Calculated properties

When monoclinic C12H18MoN4O4 in Cc, monoclinic is calculated with r2SCAN+rVV10 shifted to the HSE06 gap, the n (E ∥ b, λ = 589 nm) is 1.75, the refractive index at 589 nm in a direction 24° from the a axis is 1.75 and the principal refractive index at 589 nm (axis inclined 15° to c) is 1.80.